Compound  Symmetry  Case  Method  Remark  Result
Se-substitutional Si in freestanding ML 1T-HfSe2  -  -  r²SCAN+rVV10  a lower bound, as the guest's own compounds aren't counted; not checked against measurements  formation energy of the neutral defect under Hf-rich conditions, with μ_Si referenced to diamond-structure Si 2.53 eV; formation energy of the neutral defect under Se-rich conditions, with μ_Si referenced to diamond-structure Si 4.73 eV
reaction Hf(NH)I4* + H* → Hf(NH)I3* + HI* on the Hf/N-terminated HfN(100) surface  -  -  harmonic transition-state theory on rev-vdW-DF2  this method missed its lab check on barriers; a much lower path may exist; the path's real top is probably higher; only an estimate, as no saddle converged; a reactant or product has no intact minimum  log10 of the forward rate constant in s⁻¹ at 200 °C, per site at unit coverages -9.1; log10 of the forward rate constant in s⁻¹ at 300 °C, per site at unit coverages -5.2; log10 of the forward rate constant in s⁻¹ at 400 °C, per site at unit coverages -2.5
amorphous ternary oxide containing gallium and zinc in a mole ratio of 5 to 1  -  Ga atom (with a share of the trapped electrons; neighbours O at 1.85, 1.90, 1.98 and 2.34 Å; nearest metal Ga at 2.39 Å; 4.15 Å from the defect) at interstitial H (charge -1; as a hydroxyl; nearest metals Ga at 2.4 Å, Zn at 2.5 Å, Zn at 2.5 Å, Ga at 2.6 Å and Ga at 2.7 Å)  r2SCAN  such values missed their lab check; a learned potential made the glass; metals trap two of the electrons; includes a lasting rearrangement of the glass  nuclear quadrupole coupling constant C_Q of ⁷¹Ga -24.4 MHz; quadrupolar asymmetry parameter ηQ 0.29
hydroxylated monoclinic HfO2(001), with 7.6 bridging OH per nm²  -  reaction O-H* + O-BCl2* → (O)2BCl* + HCl (later ligand exchange; following O-H* + BCl3 → O-BCl2* + HCl; the grafted B is bonded to two O of the surface), 1.06 nm² cell  rev-vdW-DF2//r²SCAN+rVV10  r2SCAN+rVV10 missed its lab check on barriers; a lower path may exist; the initial surface has a lower form; the products lie above the transition state; the saddle covers only part of the step  activation energy 0.41 eV
ordered GeSe0.25S0.75  #2  tungsten at the germanium position (WGe), an ordered alloy, on the 2i site with 3 S neighbours at a mean 2.44 Å  HSE06  -  distance between W and its nearest neighbor S in the +1 charge state 2.42 Å; off-center distance of the W dopant, charge state +1 0.81 Å; distance between W and its nearest neighbor S in the 0 charge state 2.43 Å; off-center distance of the W dopant, charge state 0 0.86 Å; distance between W and its nearest neighbor S in the -1 charge state 2.42 Å; off-center distance of the W dopant, charge state -1 0.90 Å
alpha-aluminum oxide  #167  zinc–calcium defect pair (ZnAl–CaAl), in its lowest form at each charge  HSE06  the pair may not be bound; its two charges lie on unlike sites or axes; not checked against measurements  (-/2-) level relative to the valence band maximum 1.93 eV; pressure derivative of the (-1/-2) level position above the valence-band maximum 15 meV/GPa; pressure dependence of the (-1/-2) level depth below EC, d(EC − ET)/dP 36 meV/GPa
C (carbon)  #227  sodium substitutional (NaC), charge -1, spin 1, about C2v symmetry, nucleus: C with 4 C at 1.52 to 1.55 Å, 2.24 Å from the atom with the most spin, mean of 2 alike  PBEsol on HSE06 geometries  not a gapped ground state in this method  ¹³C Fermi contact term a 15.4 MHz; dipolar ¹³C hyperfine coupling constant T (A∥ = a_iso + 2T) 1.86 MHz; atomic spin population (Voronoi partitioning) 0.031 electrons
ZrSiO4 (zirconium orthosilicate)  #141  vacancy–nitrogen defect pair (VO–NO), charge +3  r2SCAN  -  QTAIM charge of a single O atom 3.8 Å away from the defect centre -1.48 e; average partial charge from Bader analysis of 2 oxygen atoms 4.0 Å away from the defect center -1.46 e; QTAIM charge of a single O atom 5.3 Å away from the defect centre -1.61 e
glassy GaF3  -  reaction Ga(Me2amd)2* + F* + H(Me2amd)(g) → Ga(Me2amd)3* + HF(g) (Me2amd = N,N'-dimethylacetamidinate) at a top Ga atom (originally bonded to 5 F), 1.39 nm² cell  RPBE//r²SCAN+rVV10  not checked against measurements; a state may be metastable; crowded by its periodic images; one site of one small amorphous model  energy of reaction for ligand uptake 0.55 eV
amorphous In-Ga-Zn-O (In:Ga:Zn = 10:1:1)  -  O atom (bonded to 3 In at 2.09 to 2.21 Å) (the lower in coupling of 2 such), defect-free, quenched sample 5  LAK on r²SCAN geometries  such values missed their lab check; a learned potential made the glass  ¹⁷O quadrupole coupling C_Q (eQV_zz/h) 2.87 MHz
reaction Al(Me-amd)Cl2* → Al(Me-amd)Cl* + Cl* on Al-terminated Ni2Al3(10-11)  -  Me-amd: N,N'-dimethylacetamidinate  optB88-vdW//rev-vdW-DF2  this method puts whole depositions too far uphill  reaction energy at infinite separation of the adsorbed species -0.37 eV
AlAs (F-43m) at a substitutional C doping level of 3.4×10²⁰ cm⁻³ (As-site dopant fraction x = 1.56%)  -  periodic array of neutral dopants, at the undoped r2SCAN lattice, no spin-orbit coupling  TASK on r²SCAN geometries  not checked against measurements  distance of EF below the VB edge (undoped host, equal number of holes, jellium countercharge) 0.091 eV
β-silicon nitride  -  phosphorus–germanium defect pair (PSi–GeSi), net spin 0 μB at charge -1 and 1 μB at charge -2, in a metastable form at charge -2  DD-r²SCAN  it has rearranged away from the named sites; one charge is never the lowest (negative U)  ΔQ in the one-dimensional configuration coordinate diagram (-1/-2) 2.71 amu^½ Å; largest shift in atomic position between the relaxed -1 and -2 charge states 0.34 Å
monoclinic ZrO2(-111) hydroxylated to 4.5 bridged OH groups/nm²  -  N atom (in C7H12NOZr; bonded to 2 C and Zr, and to Zr of the surface) of the adsorbed product of the step O-Zr(C5H5)(NMe2)2* + H2O → O-Zr(C5H5)(NMe2)(OH)* + HNMe2 (earlier: ZrCp(NMe2)3 binds at O-H and loses NMe2 as HNMe2), coverage 0.75 per nm²  r²SCAN ΔSCF on r²SCAN+rVV10 geometries  not checked against measurements; the product may have lower forms  ΔEB N 1s relative to ZrCp(NMe2)3 in the gas phase, N with 2 C and Zr neighbours, averaged over 3 atoms -0.14 eV; initial-state part of the N 1s shift (relative to N bonded to 2 C and Zr in gaseous ZrCp(NMe2)3, a mean over 3 such atoms) 0.85 eV; final-state (screening) part of the N 1s shift (relative to N bonded to 2 C and Zr in gaseous ZrCp(NMe2)3, a mean over 3 such atoms) -0.99 eV
the reaction Si3H8* → SiH3SiH2* + SiH3* on Si-terminated Mo3Si(110) precovered with 8.9 Si per nm²  -  1.35 nm² cell  rev-vdW-DF2  this method missed its lab check on clean surfaces' barriers; it binds differently on the clean surface  difference in gas-referenced transition-state energy between the covered and clean surfaces (covered − clean) 1.88 eV
the gas-phase dissociative ionization e⁻ + RhCp(CO)(thf) → Rh(CO)(thf)⁺ + Cp + 2 e⁻  -  thf: tetrahydrofuran  r²SCAN-D4//ωB97X-D3(BJ)  not checked against measurements; a ground state's spin is unsure  0 K thermochemical limit for the reaction 9.66 eV
Nb_Mg-doped MgZnO2 (Pmc2_1, 3.12% of Mg sites, 6.6×10^20 cm^-3)  -  ordered alloy, periodic array of neutral dopants, at the undoped r2SCAN lattice, no spin-orbit coupling  LAK on r²SCAN geometries  the same calculation in HSE06 missed its lab check  calculated change in Eg on adding as many electrons to the undoped host in jellium -0.004 eV; blue shift of the absorption edge of the undoped host at the same electron concentration in jellium 0.742 eV; conductivity effective mass of the undoped host with an equal electron concentration in jellium 0.440 m₀; bare plasma energy of the jellium-doped host at the same electron density 1.44 eV
a-HfO2 on a-In2O3  -  O atom (bonded to 2 In at 2.06 to 2.32 Å and 1 Hf at 2.21 Å; 2.3 Å from the defect's centre; 1.2 Å into the amorphous In2O3 from the interface) at an O vacancy with 2 N in place of 2 O beside it (charge +2; 0.6 Å into the amorphous In2O3 from the interface) in a stack  HSE06 ΔSCF  atoms' shifts narrowly missed their lab check; one small model of the interface; includes a wider rearrangement of the stack  EB(O 1s, with defect) − EB(O 1s, same atom without defect) -0.08 eV
wurtzite GaN  P63mc  Sc on Ga's site next to a vacancy of N, in its lowest form at each charge  HSE06  not checked against measurements  relaxation volume of the defect with charge 0 2.4 Å³; formation energy sensitivity to equibiaxial tensile strain in the (001) plane for the defect with charge 0, ∂E_form/∂ε -90 meV/%; dE_f/dε for uniaxial stress ∥ [100] (ε > 0 in tension, q = 0, min. over orientations) -60 meV/%; highest slope of formation energy vs. tensile strain among defect orientations, uniaxial stress along [100], charge 0 -14 meV/%
amorphous In-Ga-Zn oxide (In:Ga:Zn = 1:4:1)  -  O atom (bonded to 1 In, 2 Ga and 1 Zn at 1.95 to 2.33 Å), defect-free, quenched sample 7  r²SCAN with semicore states  such values missed their lab check; a learned potential made the glass  ¹⁷O quadrupole coupling C_Q (eQV_zz/h) 1.48 MHz
rutile-structured TiO2 with 1 gallium substituted for titanium and 1 interstitially incorporated lithium per 16 formula units  -  lowest arrangement found, stress-free, space group Cm, the ideal rutile cell's axes a ≤ b  PBEsol on r²SCAN+rVV10 geometries  this method missed its lab check; the rutile cell can't hold a distortion that may lower it  aa component of the electronic dielectric tensor 6.67; optical dielectric constant along the b axis 6.67; ε^∞_cc 8.05
the gas-phase dissociative ionization e⁻ + Si(NMe2)2(OH) → Si(NMe2)(OH) + NMe2⁺ (rearranged) + 2 e⁻  -  -  ωB97M-V//ωB97X-D3(BJ)  not checked against measurements  0 K thermochemical limit for the reaction 7.47 eV
WH3Cl3 + SiH4 → WH4Cl2 + SiH3Cl (gas-phase ligand exchange)  -  -  transition-state theory with Eckart tunneling on PBE0-D3(BJ)//ωB97X-D3(BJ)  not checked against measurements  log10(k∞/cm³ molecule⁻¹ s⁻¹) at 100 °C -21.6; log10(k∞/cm³ molecule⁻¹ s⁻¹) at 200 °C -19.8; log10(k∞/cm³ molecule⁻¹ s⁻¹) at 300 °C -18.6; log10(k∞/cm³ molecule⁻¹ s⁻¹) at 400 °C -17.8
gaseous CoCp(SMe2)  -  name: (cyclopentadienyl)(dimethyl sulfide)cobalt  ωB97M-V without VV10//ωB97X-D3(BJ)  not checked against measurements  mean electronic polarisability at zero frequency 19.4 Å³
NbC (niobium monocarbide)  #225  beryllium diffusion by exchange with a vacancy, on Nb's site, paired with a vacancy of Nb  RPBE on r²SCAN geometries  not checked against measurements; the ideal crystal is unstable in this method; activation energies built on it missed their lab check  Em (3D) 2.94 eV; energy of the highest solute–vacancy exchange transition state above the lowest-energy solute–vacancy pair 1.80 eV
hydrogen-passivated Si(100)-2×1 surface with a single H on every dimer atom  -  surface Si atom (bonded to 4 Si, and to Cu of the adsorbate; 1.1 Å below the adsorbate-free surface's top heavy atom) beside the adsorbed product of the step Si-H* + Cu(acac)2 → Si-Cu(acac)* + Hacac, coverage 0.85 per nm²  PBEsol ΔSCF on r²SCAN+rVV10 geometries  its lab check passed, but had no case like this; the product may have lower forms  binding energy Eb of the silicon 2p3/2 level with respect to the vacuum level of the surface without adsorbates (calibrated to one measured line) 104.20 eV; Si 2p3/2 binding energy shift relative to the substrate peak 0.21 eV
alpha-quartz SiO2  P3221  C on Si's site next to Hf on Si's site, in its lowest form at each charge  HSE06  the supercell may bias an open shell's anisotropy; not checked against measurements  dE_f/dε_∥ ((001) biaxial strain, tension positive, charge state +1, EF = E_VBM) -86 meV/%; minimum ∂E_form/∂ε over orientations, uniaxial tension along [100] with lateral relaxation, charge state +1, Fermi level at Ev -46 meV/%; max. dE_f/dε over orientations (uniaxial stress ∥ [100], tensile ε > 0, q = +1, EF = E_VBM) -31 meV/%
aqueous cleavage of the Si-O bond of Si(OH)2-O in the ring Si(OH)2O(SiH2O)4 (a cluster model of SiO2) by HF2⁻ with NH4⁺  -  3 further explicit waters, etchant at 1 mol/L, its parts already together, associative path  LC-ωPBE-D3(BJ)/SMD//B3LYP-D4  this method missed its lab check  Gibbs free energy of activation ΔG‡ at 25 °C for the greatest climb from the reactants or any previously reached minimum 47.1 kJ/mol; lg(k/s⁻¹) per bond from Eyring theory at 25 °C and c(preassociated etchant) = 1 mol/L 4.5
NiCl2(10-14) with an extra NiCl2 formula unit  -  reaction Ni* + DME(g) → Ni(DME)* (DME = 1,2-dimethoxyethane) at the added Ni atom (originally bonded to 4 Cl), 1.44 nm² cell  rev-vdW-DF2//r²SCAN+rVV10  not checked against measurements  energy of reaction for ligand uptake -1.38 eV
bare (0001)-oriented Ru  -  band of the bend of CH bonded to two C, Pt and Ru (the 8th highest in wavenumber of 8 such; 2 modes per cell) at the reacting site after the step Pt(MeCp)Me3 → C9H15Pt* + H* (Pt(MeCp)Me3 dissociates at a C-H bond of the ring's methyl), 1.0 nm² cell  PBEsol  not checked against measurements; the product may have lower forms  IIR per cell (E ⊥ surface) 13 km/mol
one Pt atom on free-standing monolayer 1T-HfSe2 with two Se vacancies, one in each face and as close as they can be  -  -  HSE06+rVV10 on r²SCAN+rVV10 geometries  the same calculation in r2SCAN+rVV10 missed its lab check; may not be converged; the empty opening is metastable  transition-state energy for passing through the sheet, relative to an adatom on the pristine sheet -1.82 eV
bare Ag(111)  -  Cl atom (in Cl4Mo; bonded to Mo, and to Ag of the surface; one of 3 alike) of the adsorbed product of the step MoCl5 → MoCl4* + Cl*, coverage 0.87 per nm²  PBEsol ΔSCF on r²SCAN+rVV10 geometries  not checked against measurements; may be in another magnetic state; the product may have lower forms  Cl 2p3/2 BE shift (after adding the work function of the surface without adsorbates, reference: Cl attached to H in HCl vapor) -5.48 eV